Relaxed structures from a DFT study of the gas-phase abstraction TaH3Cp2 + O → TaH2Cp2 + OH

They can include metastable forms and fragments. Learned potentials proposed many of the starting structures.

The reactants' complex (10 C, 13 H, 1 O and 1 Ta atoms, triplet), relaxed in ωB97X-D3(BJ):
25
pbc="F F F"
Ta 0.182 0.005 -0.023
C 0.636 0.714 2.302
H 1.185 0.041 2.959
C 1.218 1.675 1.434
H 2.278 1.905 1.356
C 0.163 2.327 0.742
H 0.265 3.155 0.045
C -1.069 1.746 1.166
H -2.062 2.096 0.892
C -0.767 0.714 2.103
H -1.485 0.075 2.614
C -1.343 -1.03 -1.639
H -2.334 -0.656 -1.888
C -1.035 -2.007 -0.648
H -1.734 -2.456 0.056
C 0.336 -2.341 -0.786
H 0.88 -3.058 -0.174
C 0.903 -1.519 -1.795
H 1.938 -1.54 -2.128
C -0.138 -0.718 -2.336
H -0.049 -0.021 -3.166
H 0.54 1.222 -1.262
H 1.819 0.35 -0.525
H -1.442 0.693 -0.548
O 1.117 -1.372 1.249
